DFT results

FePd (R-3m), (11-20) surface, 6.8 Å film by DFT (PBE) => average nearest-neighbor distance 2.572 Å, film thickness measured between the outermost atomic centers 5.431 Å, shortest interatomic distance 2.459 Å
VCrO2Cl2, sheet by r²SCAN+rVV10 => total magnetic moment per atom 0.8 μB per atom
rhombohedral Co3 Ir1 Si4 (R3, No. 146), substitutional nickel impurity at the cobalt site (Ni_Co), x_Ni = 8.33% by DFT (PBEsol) => theoretical highest occupied to lowest unoccupied eigenvalue gap 0.000 eV
Co1 Cr1, (110)-cut slab, ≈9-Å-thick layer, film plane {100} in the underlying cubic frame by DFT-LDA => DOS near EF (about ±0.2 eV) 1.324 states/eV per atom